First-principles data

ωB97M-V//ωB97X-D3(BJ) run on gaseous AlCl3(CO), name: carbonyltrichloroaluminium finished: C 2p share of the extra electron's orbital in the relaxed anion = 56 %, O 2p share of the extra electron's orbital in the relaxed anion = 27 %, Cl 3p share of the extra electron's orbital in the relaxed anion = 6 %, share of the extra electron's orbital in the relaxed anion that lies outside the free atoms' occupied shells = 6 %, root-mean-square radius of the extra electron's orbital in the relaxed anion = 1.6 Å
ωB97M-V//ωB97X-D3(BJ) run on gaseous IrH(CO)3, name: tricarbonylhydridoiridium finished: C 2p share of the extra electron's orbital in the relaxed anion = 64 %, O 2p share of the extra electron's orbital in the relaxed anion = 24 %, share of the extra electron's orbital in the relaxed anion that lies outside the free atoms' occupied shells = 11 %, root-mean-square radius of the extra electron's orbital in the relaxed anion = 2.4 Å
ωB97M-V//ωB97X-D3(BJ) run on gaseous W(CO)4(OH2), name: aquatetracarbonyltungsten finished: C 2p share of the extra electron's orbital in the relaxed anion = 42 %, W 5d share of the extra electron's orbital in the relaxed anion = 24 %, O 2p share of the extra electron's orbital in the relaxed anion = 17 %, W 6s share of the extra electron's orbital in the relaxed anion = 4 %, share of the extra electron's orbital in the relaxed anion that lies outside the free atoms' occupied shells = 9 %, root-mean-square radius of the extra electron's orbital in the relaxed anion = 2.2 Å
ωB97M-V//ωB97X-D3(BJ) run on gaseous SiCl2(CO), name: carbonyldichlorosilicon finished: C 2p share of the extra electron's orbital in the relaxed anion = 39 %, Si 3p share of the extra electron's orbital in the relaxed anion = 21 %, O 2p share of the extra electron's orbital in the relaxed anion = 20 %, C 2s share of the extra electron's orbital in the relaxed anion = 4 %, share of the extra electron's orbital in the relaxed anion that lies outside the free atoms' occupied shells = 9 %, root-mean-square radius of the extra electron's orbital in the relaxed anion = 2.0 Å
ωB97M-V//ωB97X-D3(BJ) run on gaseous Ru(dmbd)(CO)2, name: dicarbonyl(2,3-dimethylbutadiene)ruthenium finished: C 2p share of the extra electron's orbital in the relaxed anion = 40 %, Ru 4d share of the extra electron's orbital in the relaxed anion = 32 %, Ru 5s share of the extra electron's orbital in the relaxed anion = 10 %, O 2p share of the extra electron's orbital in the relaxed anion = 7 %, share of the extra electron's orbital in the relaxed anion that lies outside the free atoms' occupied shells = 6 %, root-mean-square radius of the extra electron's orbital in the relaxed anion = 2.1 Å
ωB97M-V//ωB97X-D3(BJ) run on gaseous Ni(allyl)2, name: bis(allyl)nickel finished: C 2p share of the extra electron's orbital in the relaxed anion = 54 %, Ni 3d share of the extra electron's orbital in the relaxed anion = 40 %, root-mean-square radius of the extra electron's orbital in the relaxed anion = 2.0 Å
ωB97M-V//ωB97X-D3(BJ) run on gaseous CF2=CH, name: 2,2-difluorovinyl radical finished: C 2p share of the extra electron's orbital in the relaxed anion = 74 %, C 2s share of the extra electron's orbital in the relaxed anion = 17 %, F 2p share of the extra electron's orbital in the relaxed anion = 6 %, root-mean-square radius of the extra electron's orbital in the relaxed anion = 1.4 Å
ωB97M-V//ωB97X-D3(BJ) run on gaseous dmp, name: 3-dimethylaminopropyl radical finished: C 2p share of the extra electron's orbital in the relaxed anion = 82 %, C 2s share of the extra electron's orbital in the relaxed anion = 8 %, H 1s share of the extra electron's orbital in the relaxed anion = 6 %, root-mean-square radius of the extra electron's orbital in the relaxed anion = 1.6 Å
ωB97M-V//ωB97X-D3(BJ) run on gaseous Ni(CO)2(py), name: dicarbonyl(pyridine)nickel finished: C 2p share of the extra electron's orbital in the relaxed anion = 69 %, N 2p share of the extra electron's orbital in the relaxed anion = 24 %, share of the extra electron's orbital in the relaxed anion that lies outside the free atoms' occupied shells = 5 %, root-mean-square radius of the extra electron's orbital in the relaxed anion = 2.3 Å
ωB97M-V//ωB97X-D3(BJ) run on gaseous InMe3(C2H4), name: (ethylene)trimethylindium finished: C 2p share of the extra electron's orbital in the relaxed anion = 83 %, In 5p share of the extra electron's orbital in the relaxed anion = 5 %, root-mean-square radius of the extra electron's orbital in the relaxed anion = 1.9 Å
ωB97M-V//ωB97X-D3(BJ) run on gaseous GeH2(CO), name: carbonyldihydridogermanium finished: C 2p share of the extra electron's orbital in the relaxed anion = 41 %, O 2p share of the extra electron's orbital in the relaxed anion = 22 %, Ge 4p share of the extra electron's orbital in the relaxed anion = 21 %, C 2s share of the extra electron's orbital in the relaxed anion = 4 %, share of the extra electron's orbital in the relaxed anion that lies outside the free atoms' occupied shells = 10 %, root-mean-square radius of the extra electron's orbital in the relaxed anion = 2.0 Å
ωB97M-V//ωB97X-D3(BJ) run on gaseous CH3CO, name: acetyl radical finished: C 2p share of the extra electron's orbital in the relaxed anion = 37 %, O 2p share of the extra electron's orbital in the relaxed anion = 29 %, C 2s share of the extra electron's orbital in the relaxed anion = 17 %, H 1s share of the extra electron's orbital in the relaxed anion = 6 %, share of the extra electron's orbital in the relaxed anion that lies outside the free atoms' occupied shells = 12 %, root-mean-square radius of the extra electron's orbital in the relaxed anion = 1.8 Å